amorphous phase of La2Si2O7, reaction Si-O + CH3OH → Si-OCH3 + H-O of one molecule with one Si-O bond, at one Si–O bond, 1.62 Å long, picked to give a low transition state, the attacked Si bound to 4 O and the leaving O bound to 1 Si and 2 La at 85° and 125° to the bond, once reacted by r2SCAN+rVV10 (remark: a learned potential made the glass; other bonds change too) => partial charge of the attacked silicon from Bader analysis 3.21 e, Bader charge of the leaving oxygen -1.29 e, Bader charge on the O atom of the molecule -1.38 e, Bader charge of the transferred hydrogen 0.58 e